First-principles data

Calculations on KLaTi2O6 in Pmm2, orthorhombic with optB88-vdW yield a mean atomic volume of 12.1 Å^3/atom.
With PBE+D3(BJ), we obtain for a sheet of InGaSe2 (two layers, turned 180°, Se over Ga) (remark: doubtful) an EA of 4.34 eV.